First-principles data

crystal	space group	system	functional	remark	net magnetization [Bohr magnetons per atom]	observed
Rb2NaRuF6	Fm-3m	(110) surface, 12.0 Å film	r²SCAN+D3(BJ)	-	0.10	-
OsO2Cl2	I4/mmm	-	HISS	-	0.22	-
Fe2Pd3Ni	-	(100)-oriented slab, about 12 Å thick ({112} on the underlying tetragonal axes), with Ru for the outermost Fe	DFT-PBEsol	-	1.25	-
NbCo2Ni	R-3m	(0001) face, 6.2 Å film	vdW-DF2	-	0.28	-
L12 CrPt3	-	-	DFT-HSE06	-	0.66	saturation moment per atom = 0.545 μB (Cu3Au type, 0 K, ordered state)
MoCo8	I4/mmm	(101) face, 12.7 Å film	BEEF-vdW	doubtful	1.12	-
CrIr	P4/mmm	(110) surface, 5.6 Å film	DFT-r2SCAN	doubtful: the cells may be in different spin or electronic states, so their differences needn't come from the stated change	1.44	-
FeCo4Ni8	C2/m	(100) face, 3.9 Å film	DFT-r2SCAN	-	1.32	-